## CdCl6ErTl (P-31c)
HSE06 hybrid DFT results
remark: 4f levels left out
theoretical bandgap energy: 4.70 eV

## Br6CeKTl2 (P21/c)
r²SCAN+U results
magnetic moment on the cerium atom: 1.01 μB

## Ba3Hf2O9Ti (P-3m1)
r2SCAN meta-GGA results
average Bader charge of Ba: 1.57 e
average Bader charge of Hf: 2.67 e
average Bader charge of Ti: 2.35 e
average Bader charge of O: -1.38 e

## Mn5Sb(PO4)6 (P1)
r²SCAN+U results
bulk modulus divided by modulus of rigidity: 2.76
longitudinal speed of sound: 7.34 km s⁻¹
speed of sound (transverse waves): 3.63 km s⁻¹
mean sound velocity v_m: 4.07 km s⁻¹
T_D: 523 K
minimum lattice contribution to the thermal conductivity: 1.5 W/m-K

## AlH8N4Rb (P4/n)
r²SCAN+rVV10 results
hull distance: 0.0 meV/atom
cohesive energy of the solid: 3.63 eV atom⁻¹
crystal density: 2.20 g/cc

## CrGeMn2N (P-4m2)
r2SCAN meta-GGA results
number of electrons in occupied 4p states per Ge atom: 3.4
centre of gravity of the occupied Ge 4p states with respect to the Fermi energy: -3.52 eV
number of electrons in occupied 2p states per N atom: 4.4
centre of gravity of the occupied N 2p states with respect to the Fermi energy: -6.09 eV

## Co2Fe5 (I4/mmm)
r2SCAN meta-GGA results
mean Fe Bader volume: 11.5 Å³
mean Co Bader volume: 11.6 Å³

## LiAuCl4 (C2/c)
r²SCAN shifted to the HSE06 gap results
static refractive index n(0): 1.98
high-frequency relative permittivity: 3.93
index of refraction n for 589 nm light: 2.09
birefringence in the long-wavelength limit: 0.130
optical anisotropy Δn (589 nm): 0.144
Abbe number (ν_d): 10